Computed values

compound	case	method	remark	forward activation barrier from the adsorbed reactant [eV]
the reaction Ru(dmbd)(CO)3* → Ru(CO)3* + dmbd* on Ru(0001) precovered with 1.3 dmbd per nm²	1.59 nm² cell, dmbd: 2,3-dimethylbutadiene	r²SCAN+rVV10//rev-vdW-DF2	the same calculation in rev-vdW-DF2 missed its lab check on clean surfaces' barriers; a ligand is bound by another atom than usual; a lower path may have been missed; only an estimate, as no saddle converged	1.45